Calculated properties

formula & space group & case & method & calculated E$_{g}$ (direct) [eV] & lab value \\
\hline
Ga2AlP3 & P3m1 & - & GW (G₀W₀@PBE) & 2.764 & - \\
rhombohedral bismuth aluminum oxide (BiAlO$_{3}$) & R32, rhombohedral & - & HSE06@PBE & 2.140 & - \\
TiPtSi & F-43m & - & HSE06 & 2.625 & - \\
CdHgZnS3 & P3m1 & - & PBE0 & 2.032 & - \\
Ca3NBi & Pm-3m & on the lattice of Sr3NBi & r2SCAN & 0.673 & - \\
gallium monophosphide & - & - & HSE06 & 2.587 & smallest direct gap = 2.9 eV (0 K) \\
monoclinic Sn$_{2}$GeSi$_{5}$ & Cm, monoclinic & uniaxially strained by +2% along [100] & LAK & 0.260 & - \\
Zn₃SSeTe & No. 8 & - & PBE & 1.009 & - \\
trigonal magnesium cadmium sulfide (MgCdS$_{2}$) & P3m1, trigonal & uniaxially strained by +1.5% along [11$\bar{2}$0] & PBE+D4 & 1.972 & - \\
ZnSe & P4/nmm & - & GW (G₀W₀@PBEsol) & 2.501 & ZnSe (zincblende, F-43m): band gap = 2.7 eV (298 K) \\
orthorhombic barium dichloride & Pnma, orthorhombic & biaxial ε$_{∥}$ = -2.25%, (100) plane & PBEsol+D3(BJ) & 4.607 & - \\
Zr2SnGeO8 & Cmm2 & - & WC & 2.176 & - \\